First-principles data

[r2SCAN] scandium copper telluride Sc₈CuTe₃ (space group Pm): total DOS at the Fermi energy calculated with SOC = 0.84 per eV per atom
[r2SCAN] VCrZn₄ intermetallic (space group F-43m): 3d orbital population per V atom (occupied states) = 4.1, E_F-referenced center of mass of the occupied V 3d partial DOS = -0.94 eV, 3d orbital population per Cr atom (occupied states) = 5.2, E_F-referenced center of mass of the occupied Cr 3d partial DOS = -1.38 eV, 3d orbital population per Zn atom (occupied states) = 10, E_F-referenced center of mass of the occupied Zn 3d partial DOS = -7.39 eV
[r2SCAN+rVV10 shifted to the HSE06 gap] Tl₂HgGeSe₄ (space group I-42m): n_o(589 nm) = 3.84, index of refraction for c-polarized light (589 nm) = 3.79
[r2SCAN] scandium bismuth nitride Sc₄Bi₂N (space group I4/mmm): R at λ = 450 nm = 35 %, R at λ = 550 nm = 30 %, R at λ = 633 nm = 31 %, R at λ = 650 nm = 31 %
[r2SCAN+rVV10] BaAg₂GeSeS₃ (space group Cm): E_above_hull = 5 meV per atom, cohesive energy of the solid = 3.97 eV/atom, theoretical density = 5.20 g/cc
[r2SCAN+rVV10] K₄PoSe (space group P4/mmm): 3p orbital population per K atom (occupied states) = 6.0, normalized first moment of the occupied K 3p projected density of states about the VBM = -13.62 eV, 6p orbital population per Po atom (occupied states) = 5.3, normalized first moment of the occupied Po 6p projected density of states about the VBM = -0.34 eV, 4p orbital population per Se atom (occupied states) = 5.4, normalized first moment of the occupied Se 4p projected density of states about the VBM = -0.53 eV
[r2SCAN+rVV10] yttrium gold antimonide YAuSb (space group P3m1): cell volume per atom = 24.4 Å^3/atom
[r2SCAN] scandium telluride Sc₃Te (space group Pnma): mean Sc Bader volume = 20.0 Å3, mean Te Bader volume = 37.0 Å3